DFT results

Calculations on the (010) surface of Ru3Pt2Ni (space group Cm) (5.4 Å film) with PBEsol (remark: doubtful) yield a magnetic moment of 0.00 μ_B/atom.

With PBEsol, we obtain for a (100) slab of Co2FeCr (space group No. 119) (5.2 Å film) (remark: doubtful) a magnetic moment of 0.57 μ_B/atom.

With BEEF-vdW, we obtain for PtMn3 (space group No. 221) a magnetic moment of 0.49 μ_B/atom.

Calculations on a (100) slab of Al4Ni3Ti (space group No. 139) (9.7 Å film) with r²SCAN+rVV10 yield a magnetic moment of 0.22 μ_B/atom.

Calculations on Fe4NiPt5Cu2 (space group I4/mmm) with GAM yield a magnetic moment of 1.20 μ_B/atom.

With r2SCAN, we obtain for a (110) slab of NiPtCo3Fe5 (space group No. 99) (3.8 Å film) a magnetic moment of 2.21 μ_B/atom.

With r2SCAN, we obtain for the (100) surface of ZrMnPt2 (space group I-4m2) (7.8 Å film) a magnetic moment of 1.04 μ_B/atom.

Calculations on a (100) slab of CoIr2 (space group No. 12) (9.3 Å film) with optPBE-vdW yield a magnetic moment of 0.67 μ_B/atom.

Calculations on Mn4GaAl5 (space group C2/m) with PBEsol yield a magnetic moment of 0.81 μ_B/atom.

Calculations on Pt3Rh3IrFe2 (space group No. 8) with TM (remark: not the ground state) yield a magnetic moment of 0.77 μ_B/atom.

Calculations on a (110) slab of NiPdCoFe (space group No. 99) (3.6 Å film) with r2SCAN yield a magnetic moment of 1.60 μ_B/atom.

Calculations on a (001) slab of CrHf2N3 (space group No. 139) (6.6 Å film) with r2SCAN yield a magnetic moment of 0.51 μ_B/atom.